compound	case	theory	remark	result
FE Hf$_{0.5}$Zr$_{0.5}$O$_2$(001) (Pca2_1) between Si-terminated CoSi$_2$(001) plates with no voltage across them	8 cation planes thick, ordered alloy, fluorite-type CoSi2 strained to fit the film, abrupt single-domain model, polarization counted from cubic fluorite, with 1/2 F added for each outermost cation at its top interface	PBEsol on r2SCAN+rVV10 geometries	not checked against measurements; the electrode is strained by up to 5.1%; an electrode reconstructed	polarisation-induced change in mean electron barrier Δφ$_n$ (both interfaces, up state minus down state) -0.03 eV; excess energy of the P↑ state over the P↓ state 0.48 J m⁻²
ferroelectric Pca2_1 Hf$_{0.5}$Zr$_{0.5}$O$_2$(001) film sandwiched between Ti-terminated TiN(111) electrodes under short-circuit conditions	8 cation planes thick, ordered alloy, rock-salt TiN strained to fit the film, abrupt single-domain model, polarization counted from cubic fluorite, with Ta in place of all the outermost cations and 1/2 O added for each outermost cation at its top interface	PBEsol on r2SCAN+rVV10 geometries	not checked against measurements	polarisation-induced change in mean electron barrier Δφ$_n$ (both interfaces, up state minus down state) 0.16 eV; excess energy of the P↑ state over the P↓ state -0.40 J m⁻²
Mo(110)/wz-Al$_{0.67}$Sc$_{0.33}$N(0001)/Mo(110) heterostructure under short-circuit conditions	8 cation planes thick, ordered alloy with zigzag chains of the rarer cation, bcc Mo strained to fit the film, abrupt single-domain model, with 1/3 N added for each outermost cation at its top interface	LDA on r2SCAN+rVV10 geometries	not checked against measurements; an electrode reconstructed	polarisation-induced change in mean electron barrier Δφ$_n$ (both interfaces, up state minus down state) 0.02 eV; excess energy of the P↑ state over the P↓ state -0.44 J m⁻²
MFM capacitor at V = 0 (film: Pca21 HfO$_2$ (001), both electrodes: W (110))	8 cation planes thick, bcc W strained to fit the film, abrupt single-domain model, polarization counted from cubic fluorite, with 1 O removed for each outermost cation at its top interface	TASK on r2SCAN+rVV10 geometries	not checked against measurements	polarisation-induced change in mean electron barrier Δφ$_n$ (both interfaces, up state minus down state) -1.02 eV
shorted capacitor of wurtzite Al0.67Sc0.33N (0001) on Al(111) and under Ru(0001)	8 cation planes thick, ordered alloy with zigzag chains of the rarer cation, fcc Al and hcp Ru strained to fit the film, abrupt single-domain model	r2SCAN+rVV10	not checked against measurements; an electrode reconstructed	polarisation-induced change in mean electron barrier Δφ$_n$ (both interfaces, up state minus down state) 0.29 eV; excess energy of the P↑ state over the P↓ state -0.84 J m⁻²; V$_{TE}$ at which both polarities are equally favorable in energy (first-order estimate) 0.39 V
(0001)-oriented wurtzite-type AlN between Ru(0001) electrodes at zero bias	8 cation planes thick, hcp Ru strained to fit the film, abrupt single-domain model, with 1/3 H added for each outermost cation at its top interface	TASK on r2SCAN+rVV10 geometries	not checked against measurements; sensitive to the k-mesh	polarisation-induced change in mean electron barrier Δφ$_n$ (both interfaces, up state minus down state) -0.11 eV
polar o-phase (Pca21) Hf$_{0.5}$Zr$_{0.5}$O$_2$ (111) layer between two grounded Rh (111) contacts	6 cation planes thick, ordered alloy, fcc Rh strained to fit the film, abrupt single-domain model, polarization counted from cubic fluorite, with 1/2 O removed and 1/2 F added for each outermost cation at its top interface	TASK on r2SCAN+rVV10 geometries	not checked against measurements	polarisation-induced change in mean electron barrier Δφ$_n$ (both interfaces, up state minus down state) 0.06 eV
a shorted capacitor of polar (Pca21) Hf0.5Zr0.5O2 (001) between Mo(110) electrodes	8 cation planes thick, ordered alloy, bcc Mo strained to fit the film, abrupt single-domain model, polarization counted from cubic fluorite, with Nb in place of the metal of the electrode's first plane at its top interface	r2SCAN+rVV10	not checked against measurements	polarisation-induced change in mean electron barrier Δφ$_n$ (both interfaces, up state minus down state) 0.03 eV; excess energy of the P↑ state over the P↓ state 0.43 J m⁻²; V$_{TE}$ at which both polarities are equally favorable in energy (first-order estimate) -0.38 V